Computed values

Q: What does r2SCAN meta-GGA give for an O atom (bonded to 1 In, 2 Ga and 1 Zn; 3.14 Å from the defect) at an O vacancy (charge 0; the missing O was bonded to 1 In, 1 Ga and 1 Zn; nearest metals Zn at 1.7 Å, Ga at 1.7 Å, In at 2.5 Å, Ga at 2.6 Å and In at 2.9 Å) in non-crystalline InGaZnO4 (remark: such values missed their lab check; a learned potential made the glass; includes a lasting rearrangement of the glass)?
A: The ¹⁷O NMR quadrupolar coupling parameter C_Q is 3.13 MHz and the asymmetry parameter of the nuclear quadrupole interaction is 0.70.

Q: What does transition-state theory on rev-vdW-DF2//r2SCAN+rVV10 give for the reaction O-H* + MoOCl4 → O-MoCl4(OH)* on methylated a-SiO2 representing SiOCH, with surface densities of 2.8 nm⁻² for Si-CH3 and 1.4 nm⁻² for OH (1.45 nm² cell, gas at 10 Pa) (remark: this method missed its lab check on sticking probabilities; one patch of a glass that a learned potential made; the slab may have a lower form; with estimated vibrations)?
A: The log10 of the rate constant from the adsorbed state in s⁻¹ at 250 °C is 1.6.